Relaxed structures from a DFT study of Mo on Si's site near the interface of amorphous SiO2 on monolayer MoS2

They can include metastable forms and reference structures, such as a clean host or a free molecule. Learned potentials proposed many of the starting structures, and made any amorphous part.

A periodic cell (H8Mo17O86S32Si40, charge -2), relaxed in r2SCAN+rVV10:
183
Lattice="12.6898 0 0 0 10.9897 0 0 0 22.2049" pbc="T T T"
S 0.516 0.295 1.495
S 3.69 0.299 1.502
S 6.87 0.302 1.513
S 10.027 0.288 1.526
S 5.284 3.046 1.508
S 2.1 3.058 1.503
S 8.448 3.052 1.518
S 11.62 3.055 1.512
S 0.511 5.795 1.53
S 3.692 5.786 1.501
S 6.867 5.788 1.536
S 10.055 5.796 1.538
S 2.107 8.536 1.549
S 5.28 8.542 1.525
S 11.605 8.532 1.533
S 8.454 8.567 1.555
Mo 3.689 2.135 3.048
Mo 0.517 2.115 3.05
Mo 6.858 2.122 3.069
Mo 10.035 2.134 3.06
Mo 2.119 4.886 3.07
Mo 5.261 4.87 3.067
Mo 8.472 4.88 3.079
Mo 11.613 4.877 3.086
Mo 0.507 7.623 3.084
Mo 3.686 7.598 3.068
Mo 6.871 7.626 3.077
Mo 10.024 7.617 3.095
Mo 2.092 10.388 3.061
Mo 5.286 10.396 3.064
Mo 8.421 10.377 3.093
Mo 11.644 10.378 3.068
S 0.529 0.307 4.622
S 3.68 0.318 4.6
S 6.848 0.312 4.641
S 10.037 0.297 4.597
S 2.105 3.042 4.604
S 5.27 3.042 4.615
S 8.451 3.041 4.623
S 11.636 3.03 4.602
S 0.52 5.79 4.638
S 3.696 5.785 4.63
S 6.861 5.784 4.621
S 10.035 5.787 4.646
S 2.109 8.55 4.618
S 5.27 8.541 4.601
S 8.437 8.54 4.644
S 11.619 8.548 4.637
H 10.819 0.982 6.452
H 4.759 9.431 6.565
H 11.947 6.53 6.949
O 4.598 10.036 7.304
O 11.092 1.135 7.368
O 11.123 3.849 7.616
H 10.251 8.247 7.624
O 11.301 6.548 7.667
O 9.684 9.029 7.7
O 0.725 2.483 7.847
Si 11.772 2.422 8.015
O 7.165 9.75 8.02
Si 11.064 5.188 8.528
Si 5.66 10.099 8.502
Si 8.429 8.993 8.701
O 3.2 1.829 8.834
Si 1.637 2.069 9.13
O 8.047 7.471 9.103
O 5.527 0.583 9.174
O 9.589 5.319 9.157
O 5.412 3.155 9.519
O 6.934 5.136 9.45
O 11.527 2.178 9.63
O 12.216 5.002 9.645
O 0.966 0.7 9.745
Si 4.593 1.789 9.678
Si 8.252 6.016 9.734
O 5.308 9.018 9.662
O 8.715 9.783 10.089
O 4.442 5.484 10.237
O 1.489 3.246 10.253
Si 5.722 4.518 10.312
O 1.875 5.828 10.296
Si 12.181 0.92 10.413
O 11.19 10.635 10.384
Si 0.79 4.668 10.576
Si 3.248 6.183 11.041
O 3.413 7.765 10.95
Si 4.45 8.97 11.011
Si 9.694 10.632 11.015
O 9.172 1.191 11.148
O 3.532 10.284 11.212
O 4.277 1.733 11.277
O 8.344 6.012 11.345
O 5.995 4.364 11.916
O 10.814 5.774 11.91
O 12.454 1.275 11.974
Si 3.711 0.552 12.218
O 0.436 4.755 12.163
O 9.291 3.617 12.302
O 5.482 8.831 12.263
Si 8.732 2.1 12.422
Si 9.347 5.261 12.356
O 7.108 2.154 12.491
O 9.699 9.99 12.516
O 3.2 5.754 12.617
O 0.793 9.854 12.573
O 2.296 1.006 12.846
Si 0.772 0.462 12.931
Si 12.112 5.81 12.869
O 0.009 7.326 12.883
Si 6.26 3.362 13.153
O 4.755 0.093 13.369
Si 0.836 8.542 13.53
Si 5.774 9.827 13.511
O 7.289 10.351 13.518
O 9.177 1.232 13.737
O 2.374 8.032 13.71
O 9.051 5.86 13.809
Si 8.867 10.615 13.77
O 4.91 2.843 13.891
Si 2.918 6.53 14.008
O 0.199 0.635 14.43
O 7.149 4.018 14.365
O 11.665 5.379 14.36
O 4.321 6.633 14.82
O 1.79 5.795 14.935
O 5.504 9.03 14.88
O 0.292 9.043 14.987
O 9.306 9.938 15.152
Mo 10.133 5.93 15.358
Si 4.446 2.865 15.451
O 3.118 3.737 15.541
Si 0.542 10.535 15.582
Si 4.899 7.818 15.753
O 8.962 7.362 15.939
O 2.107 10.71 15.934
O 4.123 1.388 16.006
Si 7.17 3.714 15.969
Si 1.997 4.718 16.133
O 7.972 2.325 16.247
O 5.608 3.525 16.364
Si 9.09 8.897 16.369
O 0.73 3.789 16.581
O 6.066 7.283 16.746
O 3.703 8.406 16.674
Si 2.975 0.686 16.896
O 7.835 4.828 16.95
O 12.376 10.861 16.872
O 10.446 5.077 17.02
O 10.053 1.023 17.217
O 7.705 9.315 17.188
O 10.393 9.013 17.3
O 2.513 5.466 17.482
O 2.051 1.779 17.637
Si 8.706 1.823 17.615
Si 11.451 0.658 17.926
Si 0.862 2.843 17.922
Si 9.158 4.669 17.925
Si 6.672 8.249 17.911
O 3.656 10.739 18.011
Si 3.82 9.136 18.122
H 7.56 0.031 18.183
O 12.214 2.034 18.326
O 7.732 0.92 18.524
O 9.146 3.142 18.455
O 12.591 8.38 18.625
O 5.365 8.922 18.624
Si 11.095 9 18.751
O 7.533 7.536 19.044
O 2.629 8.555 19.036
O 1.292 3.825 19.134
Si 2.171 5.199 19.061
O 9.202 5.626 19.205
O 11.221 10.591 19.15
Si 1.178 8.024 19.575
O 1.286 6.408 19.658
O 10.117 8.126 19.706
O 3.585 5.065 19.828
Si 8.877 7.079 19.828
H 3.601 5.095 20.79
O 0.802 8.72 20.967
O 8.578 6.957 21.39
H 7.859 6.402 21.718
H 1.367 8.644 21.753

A periodic cell (H8Mo17O86S32Si40), relaxed in r2SCAN+rVV10:
183
Lattice="12.6898 0 0 0 10.9897 0 0 0 22.2049" pbc="T T T"
S 0.799 0.061 1.449
S 3.973 0.062 1.437
S 7.151 0.06 1.444
S 10.323 0.055 1.448
S 2.386 2.816 1.441
S 5.569 2.81 1.441
S 8.742 2.804 1.448
S 11.908 2.809 1.446
S 3.977 5.552 1.447
S 5.567 8.3 1.446
S 7.153 5.546 1.453
S 0.805 5.56 1.451
S 10.332 5.552 1.458
S 2.396 8.3 1.474
S 8.744 8.307 1.45
S 11.9 8.297 1.46
Mo 0.807 1.894 3.002
Mo 3.978 1.897 2.99
Mo 7.153 1.891 3.002
Mo 10.325 1.888 3.006
Mo 2.393 4.641 3.007
Mo 5.563 4.636 3.004
Mo 8.744 4.632 3.007
Mo 11.912 4.641 3.007
Mo 0.801 7.385 3.015
Mo 3.983 7.378 3.006
Mo 7.161 7.384 2.998
Mo 10.32 7.383 3.014
Mo 2.391 10.144 3.006
Mo 5.561 10.14 2.997
Mo 8.733 10.131 3.004
Mo 11.907 10.132 3.01
S 3.974 0.079 4.546
S 5.574 8.297 4.541
S 0.804 0.066 4.566
S 7.144 0.061 4.561
S 10.313 0.052 4.554
S 2.395 2.806 4.558
S 5.562 2.804 4.557
S 8.74 2.8 4.565
S 11.914 2.813 4.55
S 10.322 5.548 4.567
S 0.805 5.553 4.571
S 3.981 5.551 4.565
S 7.154 5.551 4.558
S 2.397 8.308 4.564
S 8.732 8.301 4.567
S 11.905 8.301 4.574
H 4.953 8.992 6.681
O 11.139 1.413 7.125
O 4.715 9.765 7.205
H 11.845 6.727 7.273
H 10.791 0.589 7.482
O 11.005 4 7.707
H 10.272 8.45 7.748
O 11.056 6.68 7.823
O 9.731 9.254 7.804
O 0.65 2.752 7.937
Si 11.707 2.589 8.068
O 7.241 9.98 8.086
Si 5.669 10.161 8.442
Si 10.831 5.297 8.67
O 5.298 0.693 8.827
Si 8.444 9.146 8.782
O 3.118 2.202 8.9
O 8.014 7.608 9.043
Si 1.557 2.361 9.236
O 9.317 5.346 9.222
O 5.528 3.184 9.523
O 6.611 5.468 9.548
Si 4.565 1.899 9.585
O 11.413 2.254 9.648
O 5.414 9.191 9.708
O 0.946 0.933 9.787
O 11.94 5.17 9.843
Si 8.04 6.184 9.779
O 8.758 9.788 10.235
O 4.061 5.168 10.335
O 1.283 3.483 10.393
Si 5.552 4.561 10.365
O 11.202 10.763 10.432
Si 12.162 1.075 10.481
O 1.624 6.064 10.492
Si 0.548 4.883 10.759
O 3.635 7.671 10.851
Si 4.534 8.969 11.026
O 9.118 1.266 11.118
Si 3.104 6.194 11.121
Si 9.716 10.732 11.098
O 4.365 1.644 11.17
O 3.513 10.2 11.266
O 8.166 6.229 11.388
O 12.449 1.449 12.033
O 5.897 4.412 11.96
O 9.055 3.743 12.14
Si 3.753 0.536 12.167
O 6.939 2.133 12.327
Si 8.565 2.207 12.321
O 0.155 4.958 12.345
O 10.513 5.989 12.264
O 5.566 8.845 12.277
Si 9.037 5.354 12.422
O 0.758 10.042 12.558
O 9.786 10.209 12.637
O 2.362 1.12 12.728
O 3.057 5.899 12.721
O 12.55 7.572 12.809
Si 0.837 0.637 12.931
Si 6.049 3.256 13.088
Si 11.918 6.099 13.05
O 4.793 0.105 13.339
Si 0.705 8.742 13.518
Si 5.84 9.863 13.511
O 7.345 10.42 13.549
O 9.044 1.484 13.705
O 4.629 2.784 13.725
O 2.224 8.196 13.767
Si 8.877 10.855 13.832
O 8.457 5.616 13.922
Si 2.784 6.704 14.097
O 6.915 3.675 14.403
O 0.438 0.849 14.473
O 11.632 6.002 14.663
O 4.2 6.793 14.894
O 5.594 9.071 14.885
O 0.051 9.254 14.927
O 1.649 5.996 15.03
Si 4.049 2.803 15.247
Mo 9.802 6.001 15.179
O 9.293 7.807 15.217
O 2.798 3.787 15.284
O 9.357 10.379 15.283
Si 0.285 10.705 15.619
O 3.571 1.342 15.741
Si 4.893 7.94 15.79
Si 6.768 3.52 16.006
Si 1.827 4.78 16.09
Si 9.229 9.078 16.229
O 5.179 3.358 16.279
O 9.884 4.492 16.31
O 7.541 2.188 16.541
O 1.652 10.652 16.475
O 11.785 0.206 16.55
O 0.527 3.912 16.579
O 3.748 8.662 16.679
O 7.391 4.783 16.835
O 6.023 7.371 16.822
Si 2.703 0.778 16.983
O 7.849 9.227 17.091
O 10.496 8.891 17.203
O 2.5 5.363 17.453
Si 8.859 4.683 17.579
O 9.63 1.049 17.704
O 1.917 1.977 17.729
Si 11.194 0.779 17.931
Si 0.649 2.982 17.932
Si 6.731 8.364 17.91
O 3.689 0.013 18.011
Si 8.308 1.923 17.959
Si 3.907 9.396 18.114
O 12.009 2.138 18.297
O 8.804 3.371 18.525
O 9.304 5.948 18.46
O 0.023 8.421 18.579
O 5.488 9.226 18.554
Si 11.196 9 18.662
H 6.716 0.561 18.801
Si 2.139 5.191 19.042
O 11.31 10.585 19.048
O 7.327 1.258 19.054
O 1.034 3.988 19.145
O 7.522 7.678 19.135
O 2.759 8.777 19.064
Si 1.324 8.148 19.532
O 1.523 6.549 19.634
Si 8.977 7.084 19.575
O 10.199 8.157 19.636
H 3.954 4.07 19.719
O 3.467 4.875 19.909
O 0.898 8.81 20.939
O 8.873 6.471 21.059
H 8.073 6.008 21.326
H 1.531 8.77 21.667

A periodic cell (H8Mo17O86S32Si40, charge +1, net moment 1 μB), relaxed in r2SCAN+rVV10:
183
Lattice="12.6898 0 0 0 10.9897 0 0 0 22.2049" pbc="T T T"
S 0.74 0.042 1.467
S 3.913 0.043 1.456
S 7.09 0.042 1.459
S 10.265 0.037 1.463
S 2.329 2.797 1.459
S 5.509 2.79 1.457
S 8.683 2.786 1.462
S 11.851 2.791 1.462
S 0.748 5.542 1.47
S 3.917 5.533 1.465
S 7.096 5.531 1.467
S 10.275 5.533 1.476
S 2.336 8.281 1.495
S 5.507 8.281 1.464
S 8.685 8.287 1.468
S 11.841 8.278 1.481
Mo 0.749 1.874 3.019
Mo 3.919 1.878 3.009
Mo 7.093 1.873 3.017
Mo 10.266 1.87 3.021
Mo 2.334 4.622 3.026
Mo 5.504 4.618 3.018
Mo 8.685 4.613 3.023
Mo 11.854 4.622 3.024
Mo 0.742 7.366 3.035
Mo 3.924 7.359 3.025
Mo 7.101 7.366 3.017
Mo 10.261 7.364 3.032
Mo 2.331 10.126 3.025
Mo 5.501 10.122 3.015
Mo 8.673 10.113 3.018
Mo 11.848 10.114 3.028
S 0.745 0.048 4.585
S 7.085 0.043 4.576
S 10.25 0.034 4.568
S 3.916 0.059 4.566
S 2.337 2.787 4.575
S 5.504 2.787 4.573
S 8.68 2.782 4.58
S 11.856 2.793 4.564
S 0.746 5.534 4.59
S 3.923 5.531 4.582
S 7.094 5.532 4.574
S 10.263 5.528 4.583
S 2.338 8.289 4.583
S 5.513 8.28 4.559
S 8.672 8.284 4.583
S 11.845 8.283 4.593
H 4.983 9.022 6.678
O 11.154 1.337 7.112
H 11.736 6.611 7.076
O 4.746 9.756 7.258
H 10.816 0.503 7.456
O 11.03 3.933 7.68
H 10.346 8.454 7.721
O 11.076 6.617 7.778
O 9.8 9.253 7.805
O 0.674 2.676 7.909
Si 11.73 2.518 8.037
O 7.294 9.941 8.095
Si 5.728 10.14 8.47
Si 10.879 5.239 8.627
Si 8.508 9.111 8.768
O 5.386 0.673 8.88
O 3.156 2.121 8.864
O 8.102 7.565 9.02
Si 1.597 2.295 9.195
O 9.387 5.288 9.255
O 5.529 3.192 9.481
O 6.666 5.448 9.505
Si 4.602 1.881 9.573
O 11.437 2.201 9.625
Si 8.096 6.144 9.746
O 0.98 0.887 9.789
O 12.002 5.119 9.794
O 5.489 9.185 9.758
O 8.813 9.718 10.241
O 1.357 3.443 10.341
Si 5.582 4.567 10.314
O 4.115 5.222 10.306
Si 12.195 1.042 10.47
O 1.669 6.047 10.46
O 11.251 10.716 10.466
Si 0.622 4.839 10.685
O 3.611 7.719 10.833
Si 4.548 8.987 11.034
O 9.141 1.199 11.117
Si 3.14 6.223 11.096
Si 9.757 10.671 11.101
O 4.39 1.688 11.173
O 3.55 10.242 11.255
O 8.2 6.163 11.379
O 5.936 4.417 11.909
O 12.476 1.464 12.015
O 9.161 3.677 12.1
O 10.604 5.992 12.131
Si 3.78 0.572 12.163
O 6.986 2.146 12.329
Si 8.609 2.155 12.305
O 0.23 4.934 12.289
Si 9.171 5.282 12.291
O 5.524 8.825 12.33
O 0.797 10.066 12.549
O 9.799 10.15 12.649
O 2.389 1.147 12.745
O 3.105 5.936 12.705
O 12.615 7.584 12.787
Si 0.861 0.665 12.922
Si 12.005 6.105 12.912
Si 6.086 3.286 13.05
O 4.814 0.135 13.342
Si 0.758 8.771 13.505
Si 5.823 9.868 13.534
O 7.346 10.39 13.55
O 9.069 1.442 13.703
O 4.683 2.814 13.715
O 2.27 8.227 13.765
Si 8.879 10.813 13.82
O 8.769 5.524 13.888
Si 2.823 6.729 14.085
O 6.961 3.781 14.345
O 0.421 0.865 14.458
O 11.597 5.985 14.532
O 4.215 6.817 14.925
O 5.58 9.112 14.933
O 0.072 9.259 14.909
O 1.657 6.021 14.993
Si 4.092 2.847 15.232
Mo 9.888 6.041 15.224
O 2.839 3.829 15.266
O 9.349 10.309 15.273
O 9.217 7.723 15.437
Si 0.301 10.717 15.603
O 3.622 1.392 15.742
Si 4.882 7.974 15.835
Si 6.81 3.589 15.944
Si 1.858 4.815 16.069
O 5.234 3.424 16.244
Si 9.187 9.127 16.337
O 9.977 4.648 16.417
O 1.688 10.684 16.424
O 7.603 2.272 16.481
O 0.54 3.959 16.538
O 11.804 0.183 16.561
O 3.728 8.672 16.728
O 7.47 4.859 16.755
O 6.024 7.423 16.873
Si 2.721 0.818 16.956
O 7.811 9.301 17.169
O 10.474 8.919 17.261
O 2.517 5.398 17.433
Si 8.837 4.74 17.648
O 9.644 1.097 17.653
O 1.913 2.011 17.682
Si 11.206 0.811 17.916
Si 8.317 1.956 17.916
Si 0.656 3.022 17.893
O 3.686 0.058 18.004
Si 6.687 8.421 17.986
Si 3.869 9.442 18.15
O 12.007 2.185 18.241
O 9.251 6.073 18.42
O 8.804 3.406 18.526
O 12.683 8.469 18.613
O 5.444 9.273 18.611
H 6.662 0.634 18.73
Si 11.179 9.055 18.728
O 7.316 1.292 18.98
Si 2.144 5.223 19.025
O 1.036 4.021 19.108
O 2.711 8.861 19.101
O 11.281 10.648 19.067
O 7.487 7.752 19.214
O 1.522 6.586 19.589
Si 8.941 7.147 19.63
Si 1.299 8.182 19.564
O 10.168 8.214 19.689
H 3.801 4.007 19.933
O 3.46 4.903 19.901
O 8.87 6.404 21.041
O 0.848 8.792 20.98
H 8.037 6.129 21.439
H 1.451 8.723 21.733

A periodic cell (H8Mo17O86S32Si40, charge +1, net moment 1 μB), relaxed in r2SCAN+rVV10:
183
Lattice="12.6898 0 0 0 10.9897 0 0 0 22.2049" pbc="T T T"
S 0.596 0.113 1.539
S 3.771 0.119 1.535
S 6.944 0.119 1.543
S 10.116 0.111 1.542
S 2.188 2.874 1.534
S 5.366 2.868 1.538
S 8.536 2.863 1.542
S 11.706 2.868 1.536
S 0.603 5.619 1.549
S 3.774 5.609 1.546
S 5.364 8.357 1.548
S 6.95 5.608 1.553
S 10.13 5.61 1.559
S 2.195 8.355 1.578
S 8.539 8.374 1.563
S 11.696 8.354 1.557
Mo 0.606 1.948 3.089
Mo 6.948 1.95 3.099
Mo 10.121 1.945 3.096
Mo 3.775 1.954 3.087
Mo 2.19 4.698 3.104
Mo 5.359 4.694 3.102
Mo 8.54 4.689 3.104
Mo 11.71 4.697 3.102
Mo 0.597 7.443 3.115
Mo 3.78 7.434 3.107
Mo 6.957 7.444 3.103
Mo 10.116 7.442 3.115
Mo 2.187 10.202 3.101
Mo 5.356 10.198 3.097
Mo 8.526 10.192 3.106
Mo 11.704 10.191 3.104
S 3.768 0.135 4.646
S 10.105 0.112 4.643
S 2.191 2.86 4.65
S 11.716 2.865 4.631
S 5.367 8.355 4.642
S 0.603 0.124 4.657
S 6.937 0.123 4.66
S 5.358 2.862 4.655
S 8.538 2.857 4.66
S 0.6 5.609 4.67
S 3.777 5.605 4.664
S 6.95 5.607 4.658
S 10.118 5.603 4.663
S 2.192 8.366 4.662
S 8.528 8.361 4.67
S 11.702 8.363 4.671
H 4.829 9.118 6.722
O 11.252 1.235 7.085
H 11.904 6.589 7.083
O 4.675 9.843 7.341
H 10.819 0.45 7.441
O 11.111 3.862 7.614
H 10.38 8.477 7.639
O 11.191 6.562 7.732
O 9.82 9.261 7.752
O 0.747 2.587 7.861
Si 11.802 2.446 7.985
O 7.274 9.839 8.037
Si 5.744 10.105 8.511
Si 10.989 5.173 8.559
Si 8.528 9.072 8.71
O 3.223 1.974 8.826
O 5.515 0.631 9.02
O 8.205 7.51 8.973
Si 1.664 2.18 9.143
O 9.501 5.232 9.192
O 6.792 5.359 9.427
O 5.529 3.178 9.459
Si 4.648 1.843 9.604
O 11.487 2.145 9.571
O 1.009 0.791 9.739
O 12.127 5.019 9.705
Si 8.206 6.078 9.678
O 5.516 9.107 9.77
O 8.799 9.728 10.168
O 1.468 3.342 10.282
Si 5.669 4.559 10.267
O 4.26 5.324 10.251
Si 12.223 0.971 10.414
O 1.769 5.961 10.384
O 11.259 10.659 10.423
Si 0.738 4.743 10.607
O 3.549 7.762 10.855
Si 4.549 8.985 11.041
O 9.191 1.177 11.119
Si 3.208 6.222 11.059
Si 9.763 10.633 11.056
O 4.381 1.738 11.209
O 3.6 10.284 11.222
O 8.296 6.093 11.312
O 6.015 4.408 11.862
O 12.501 1.406 11.953
O 10.736 5.9 11.964
Si 3.794 0.588 12.176
O 9.256 3.633 12.162
O 0.353 4.843 12.209
Si 9.289 5.25 12.23
Si 8.685 2.112 12.336
O 7.064 2.145 12.369
O 5.497 8.812 12.355
O 0.819 10.002 12.521
O 9.777 10.061 12.586
O 3.18 5.893 12.662
O 2.385 1.102 12.779
Si 12.099 5.995 12.814
O 12.676 7.492 12.792
Si 0.852 0.606 12.892
Si 6.188 3.329 13.045
O 4.827 0.145 13.35
Si 0.814 8.703 13.478
Si 5.807 9.858 13.555
O 7.343 10.345 13.563
O 9.131 1.338 13.711
O 2.335 8.181 13.716
O 4.806 2.86 13.756
O 8.97 5.664 13.801
Si 8.896 10.71 13.793
Si 2.881 6.683 14.042
O 7.087 3.901 14.299
O 0.319 0.797 14.401
O 11.588 5.716 14.375
O 1.694 5.972 14.927
O 4.252 6.777 14.914
O 0.149 9.181 14.895
O 5.531 9.121 14.957
Mo 10.005 6.041 15.237
O 9.391 10.108 15.203
Si 4.25 2.91 15.284
O 2.959 3.84 15.321
Si 0.385 10.655 15.557
O 3.841 1.452 15.832
O 9.082 7.527 15.781
Si 4.875 7.944 15.845
Si 6.977 3.669 15.899
Si 1.907 4.809 16.048
O 5.404 3.549 16.245
O 1.867 10.7 16.186
O 7.737 2.306 16.359
Si 9.146 9.076 16.401
O 0.599 3.924 16.485
O 11.989 0.048 16.648
O 7.712 4.886 16.724
O 10.261 5.01 16.73
O 3.702 8.586 16.754
Si 2.813 0.806 16.899
O 6.039 7.417 16.871
O 7.754 9.376 17.176
O 10.428 8.952 17.34
O 2.5 5.447 17.416
O 9.735 1.028 17.485
O 1.922 1.946 17.613
Si 8.435 1.924 17.784
Si 0.695 2.984 17.838
Si 8.974 4.77 17.769
Si 11.273 0.763 17.897
Si 6.668 8.434 17.988
O 3.661 10.987 18.004
O 12.033 2.167 18.187
Si 3.832 9.385 18.163
O 8.96 3.325 18.451
H 6.802 0.566 18.569
O 5.402 9.229 18.632
O 12.645 8.471 18.658
O 7.407 1.266 18.827
O 9.173 5.938 18.815
Si 11.148 9.071 18.797
Si 2.137 5.221 19.003
O 1.083 3.971 19.06
O 2.669 8.822 19.12
O 11.264 10.671 19.118
O 7.497 7.799 19.203
O 1.462 6.549 19.593
Si 1.259 8.148 19.597
Si 8.892 7.208 19.79
O 10.15 8.239 19.776
H 3.821 4.045 19.918
O 3.466 4.934 19.871
O 0.82 8.738 21.023
O 8.718 6.726 21.302
H 7.922 6.268 21.594
H 1.414 8.659 21.783

A periodic cell (H8Mo17O86S32Si40, charge +2), relaxed in r2SCAN+rVV10:
183
Lattice="12.6898 0 0 0 10.9897 0 0 0 22.2049" pbc="T T T"
S 2.269 2.816 1.549
S 11.788 2.809 1.546
S 0.68 0.058 1.555
S 3.851 0.062 1.551
S 7.022 0.061 1.556
S 10.198 0.053 1.552
S 5.444 2.81 1.553
S 8.615 2.804 1.553
S 7.027 5.549 1.562
S 0.687 5.562 1.558
S 3.855 5.553 1.558
S 10.206 5.554 1.563
S 2.278 8.3 1.589
S 5.442 8.301 1.558
S 8.618 8.313 1.568
S 11.779 8.297 1.567
Mo 0.686 1.893 3.101
Mo 3.855 1.897 3.101
Mo 7.028 1.893 3.109
Mo 10.201 1.888 3.103
Mo 2.27 4.641 3.113
Mo 5.438 4.636 3.112
Mo 8.619 4.632 3.11
Mo 11.789 4.642 3.105
Mo 0.678 7.386 3.121
Mo 3.862 7.378 3.117
Mo 7.035 7.385 3.108
Mo 10.195 7.384 3.119
Mo 2.269 10.145 3.116
Mo 5.435 10.14 3.109
Mo 8.606 10.134 3.112
Mo 11.784 10.133 3.112
S 10.187 0.054 4.646
S 11.793 2.813 4.635
S 0.68 0.068 4.666
S 3.852 0.077 4.658
S 7.019 0.064 4.666
S 2.271 2.806 4.66
S 5.44 2.806 4.664
S 8.619 2.801 4.665
S 3.857 5.549 4.672
S 10.198 5.546 4.664
S 0.68 5.552 4.673
S 7.031 5.55 4.662
S 2.273 8.307 4.67
S 5.45 8.297 4.652
S 8.608 8.301 4.671
S 11.781 8.303 4.674
H 4.773 8.905 6.885
O 11.201 1.278 7.093
H 11.934 6.663 7.216
O 4.664 9.739 7.354
H 10.82 0.474 7.466
O 11.075 3.895 7.628
H 10.358 8.452 7.662
O 9.799 9.242 7.733
O 11.141 6.592 7.759
O 0.712 2.625 7.868
Si 11.768 2.479 8.002
O 7.268 9.859 8.027
Si 5.735 10.107 8.502
Si 10.941 5.198 8.585
Si 8.513 9.082 8.707
O 3.191 2.032 8.817
O 5.458 0.654 8.902
O 8.167 7.526 8.984
Si 1.635 2.226 9.15
O 9.45 5.247 9.211
O 5.53 3.182 9.436
O 6.732 5.402 9.441
Si 4.63 1.856 9.561
O 11.46 2.173 9.585
O 0.991 0.834 9.748
O 12.079 5.054 9.732
Si 8.154 6.1 9.695
O 5.556 9.174 9.815
O 8.805 9.731 10.162
O 1.431 3.386 10.291
Si 5.625 4.557 10.261
O 4.186 5.266 10.251
Si 12.207 1.006 10.43
O 1.726 6.007 10.4
O 11.255 10.686 10.433
Si 0.701 4.783 10.621
O 3.592 7.746 10.789
Si 4.55 8.989 11.049
O 9.162 1.177 11.11
Si 3.185 6.231 11.05
Si 9.756 10.642 11.056
O 4.399 1.706 11.164
O 3.57 10.263 11.234
O 8.255 6.1 11.333
O 5.981 4.41 11.853
O 12.486 1.451 11.966
O 10.69 5.939 12.005
O 9.238 3.63 12.135
Si 3.788 0.588 12.155
O 0.313 4.891 12.228
Si 9.26 5.238 12.218
Si 8.654 2.112 12.324
O 7.035 2.152 12.36
O 5.466 8.796 12.382
O 0.806 10.054 12.515
O 9.767 10.072 12.588
O 2.389 1.144 12.74
O 3.161 5.943 12.66
Si 12.076 6.063 12.811
O 12.647 7.555 12.768
Si 0.858 0.656 12.891
Si 6.142 3.325 13.031
O 4.816 0.152 13.336
Si 0.791 8.759 13.471
Si 5.789 9.864 13.56
O 7.328 10.344 13.552
O 9.103 1.351 13.704
O 4.754 2.852 13.723
O 2.305 8.226 13.713
O 8.953 5.571 13.833
Si 8.876 10.723 13.786
Si 2.853 6.728 14.041
O 7.025 3.902 14.295
O 0.365 0.85 14.412
O 11.57 5.855 14.405
O 1.657 6.015 14.914
O 4.215 6.82 14.928
O 0.109 9.232 14.881
O 5.524 9.148 14.976
Si 4.171 2.908 15.241
Mo 9.969 6.033 15.231
O 9.37 10.132 15.203
O 2.897 3.861 15.26
Si 0.337 10.7 15.562
O 9.12 7.549 15.735
O 3.734 1.455 15.781
Si 6.891 3.672 15.894
Si 4.849 7.979 15.862
Si 1.87 4.834 16.018
O 5.319 3.534 16.222
O 1.773 10.711 16.291
O 7.665 2.327 16.379
Si 9.15 9.102 16.4
O 0.552 3.965 16.463
O 11.879 0.115 16.586
O 10.151 4.915 16.649
O 7.611 4.909 16.712
O 3.682 8.638 16.767
Si 2.755 0.842 16.913
O 6.006 7.444 16.894
O 7.763 9.36 17.183
O 10.438 8.95 17.323
O 2.487 5.45 17.386
O 9.666 1.076 17.527
O 1.895 2.01 17.62
Si 8.875 4.786 17.748
Si 8.351 1.951 17.812
Si 0.65 3.033 17.824
Si 11.219 0.81 17.877
O 3.655 0.062 18
Si 6.648 8.459 18.005
O 11.99 2.208 18.166
Si 3.822 9.448 18.168
O 8.85 3.369 18.48
H 6.67 0.633 18.579
O 5.397 9.291 18.631
O 9.162 6.015 18.701
O 12.639 8.506 18.683
O 7.326 1.28 18.848
Si 11.141 9.101 18.79
O 1.022 4.035 19.039
Si 2.121 5.247 18.975
O 2.665 8.895 19.139
O 11.246 10.704 19.087
O 7.461 7.822 19.236
O 1.492 6.593 19.571
Si 1.268 8.188 19.601
H 3.847 4.056 19.772
O 3.441 4.923 19.845
Si 8.882 7.23 19.757
O 10.127 8.275 19.762
O 0.838 8.742 21.05
O 8.755 6.664 21.249
H 7.957 6.203 21.528
H 1.475 8.687 21.774
